ZnGaInO₄ [P2/m], S incorporated on the O sublattice, Ga and Zn ordered in rows, charge +3, spin 1/2, on the O site with 3 In and 1 Zn at a mean 2.12 Å, about C1 symmetry, nucleus: O with 1 Zn at 2.02 Å, 2 In at 2.16 to 2.20 Å and 1 S at 2.27 Å, 2.27 Å from the atom with the most spin
functional: DFT-HSE06
remark: this charge is never the stable one
¹⁷O isotropic hyperfine coupling constant: -93.5 MHz
¹⁷O anisotropic HFCC A_aniso (A∥ = A_iso + 2A_aniso): -48.4 MHz
¹⁷O quadrupole coupling constant: -4.41 MHz
EFG asymmetry parameter η: 0.30
atomic spin population (Voronoi partitioning): 0.301 electrons
l = 0 projected spin population in the atom's PAW sphere: 0.013 electrons

α-quartz SiO₂ [P3₂21], P incorporated on the Si sublattice paired with an O-site vacancy, charge 0, spin 1/2, about C1 symmetry, nucleus: O with 2 Si at 1.61 to 1.64 Å, 1.64 Å from the atom with the most spin, the lower in isotropic coupling's size of 2 such
functional: PBEsol on HSE06 geometries
¹⁷O isotropic hyperfine coupling constant: -39.6 MHz
¹⁷O anisotropic HFCC A_aniso (A∥ = A_iso + 2A_aniso): -2.57 MHz
¹⁷O quadrupole coupling constant: -5.27 MHz
atomic spin population (Voronoi partitioning): 0.018 electrons

alpha-Al₂O₃, Al-site vacancy, charge +3, spin 2, about C1 symmetry, nucleus: O with 4 Al at 1.86 to 1.97 Å, 2.33 Å from the atom with the most spin
functional: DD-PBE0 on HSE06 geometries
remark: a lower, rearranged state exists; the state is in doubt; the ground state is unsure
¹⁷O isotropic hyperfine coupling constant: -6.03 MHz
¹⁷O anisotropic HFCC A_aniso (A∥ = A_iso + 2A_aniso): -4.29 MHz
¹⁷O quadrupole coupling constant: 2.79 MHz
atomic spin population (Voronoi partitioning): 0.094 electrons

rutile TiO₂, Al incorporated on the Ti sublattice paired with an O-site vacancy, charge +2, spin 1/2, about C1 symmetry, nucleus: O with 1 Al at 1.92 Å and 2 Ti at 2.18 to 2.20 Å, with the most spin
functional: DFT-HSE06
¹⁷O isotropic hyperfine coupling constant: -54.2 MHz
¹⁷O anisotropic HFCC A_aniso (A∥ = A_iso + 2A_aniso): -131 MHz
¹⁷O quadrupole coupling constant: -13.9 MHz
EFG asymmetry parameter η: 0.14
atomic spin population (Voronoi partitioning): 0.883 electrons
l = 0 projected spin population in the atom's PAW sphere: 0.013 electrons

monoclinic HfO₂, F incorporated on the O sublattice paired with a H interstitial, charge -1, spin 1/2, on the O site with 3 Hf at a mean 2.08 Å, about C1 symmetry, nucleus: O with 3 Hf at 2.01 to 2.11 Å, 3.53 Å from the atom with the most spin
functional: DD-PBE0 on HSE06 geometries
remark: this charge is never the stable one
¹⁷O isotropic hyperfine coupling constant: -6.62 MHz
¹⁷O anisotropic HFCC A_aniso (A∥ = A_iso + 2A_aniso): -3.65 MHz
¹⁷O quadrupole coupling constant: 1.07 MHz
atomic spin population (Voronoi partitioning): 0.059 electrons

monoclinic Ga₂O₃, Ge incorporated on the Ga sublattice paired with a Ga-site vacancy, charge -1, spin 1/2, on the Ga site with 4 O at a mean 1.84 Å and the Ga site with 4 O at a mean 1.84 Å, about Cs symmetry, nucleus: O with 3 Ga at 1.84 to 1.96 Å, 2.47 Å from the atom with the most spin
functional: PBEsol on HSE06 geometries
remark: this charge is never the stable one
¹⁷O isotropic hyperfine coupling constant: -2.63 MHz
¹⁷O anisotropic HFCC A_aniso (A∥ = A_iso + 2A_aniso): -10.7 MHz
¹⁷O quadrupole coupling constant: 5.41 MHz
atomic spin population (Voronoi partitioning): 0.063 electrons

ZnO, Cu incorporated on the Zn sublattice paired with N incorporated on the O sublattice, charge 0, spin 1, about C1 symmetry, nucleus: O with 3 Zn at 1.96 to 1.97 Å and 1 Cu at 2.02 Å, 2.02 Å from the atom with the most spin, mean of 2 alike
functional: PBEsol on HSE06 geometries
¹⁷O isotropic hyperfine coupling constant: -7.67 MHz
¹⁷O anisotropic HFCC A_aniso (A∥ = A_iso + 2A_aniso): -5.40 MHz
¹⁷O quadrupole coupling constant: -0.59 MHz
atomic spin population (Voronoi partitioning): 0.076 electrons

bixbyite In2O3 [Ia-3], N on O's site, charge 0, spin 1/2, about C1 symmetry, nucleus: O with 4 In at 2.11 to 2.27 Å, 2.88 Å from the atom with the most spin
functional: DFT-HSE06
¹⁷O isotropic hyperfine coupling constant: -9.81 MHz
¹⁷O anisotropic HFCC A_aniso (A∥ = A_iso + 2A_aniso): -7.82 MHz
atomic spin population (Voronoi partitioning): 0.041 electrons
l = 0 projected spin population in the atom's PAW sphere: 0.002 electrons
atomic p spin population ρp (PAW sphere): 0.038 electrons

alpha-quartz GeO₂, F incorporated on the O sublattice, charge 0, spin 1/2, about C1 symmetry, nucleus: O with 2 Ge at 1.73 to 1.78 Å, 1.78 Å from the atom with the most spin
functional: DFT-HSE06
remark: this charge is never the stable one
¹⁷O isotropic hyperfine coupling constant: -86.4 MHz
¹⁷O anisotropic HFCC A_aniso (A∥ = A_iso + 2A_aniso): -13.8 MHz
¹⁷O quadrupole coupling constant: -7.54 MHz
EFG asymmetry parameter η: 0.45
atomic spin population (Voronoi partitioning): 0.084 electrons
l = 0 projected spin population in the atom's PAW sphere: 0.010 electrons

MgO, C incorporated on the O sublattice, charge +2, spin 1, about C2v symmetry, nucleus: O with 6 Mg at 2.08 to 2.14 Å, 3.27 Å from the atom with the most spin, mean of 4 alike
functional: DFT-HSE06
remark: this charge is never the stable one
¹⁷O isotropic hyperfine coupling constant: -1.47 MHz
¹⁷O anisotropic HFCC A_aniso (A∥ = A_iso + 2A_aniso): -1.00 MHz
¹⁷O quadrupole coupling constant: -0.47 MHz
EFG asymmetry parameter η: 0.87
atomic spin population (Voronoi partitioning): 0.009 electrons
atomic p spin population ρp (PAW sphere): 0.008 electrons

HfZrO4 [Pc], Sb on Hf's site, polar orthorhombic phase, Hf and Zr in alternate (001) planes, charge -2, spin 1/2, about C1 symmetry, nucleus: O with 2 Zr at 2.04 to 2.18 Å and 1 Sb at 2.09 Å, 4.76 Å from the atom with the most spin
functional: r2SCAN on HSE06 geometries
remark: this charge is never the stable one; a lower, rearranged state exists; in a test radical the isotropic part was over 25% off the all-electron value
¹⁷O isotropic hyperfine coupling constant: -14.8 MHz
¹⁷O anisotropic HFCC A_aniso (A∥ = A_iso + 2A_aniso): -1.44 MHz

HfSiO₄ [I4₁/amd], Si-site vacancy, charge +1, spin 3/2, about Cs symmetry, nucleus: O with 1 Si at 1.63 Å and 2 Hf at 2.15 to 2.31 Å, 2.19 Å from the atom with the most spin
functional: r2SCAN on HSE06 geometries
remark: this charge is never the stable one; a lower, rearranged state exists; the state is in doubt; the ground state is unsure; in a test radical the isotropic part was over 25% off the all-electron value
¹⁷O isotropic hyperfine coupling constant: -29.2 MHz
¹⁷O anisotropic HFCC A_aniso (A∥ = A_iso + 2A_aniso): -6.10 MHz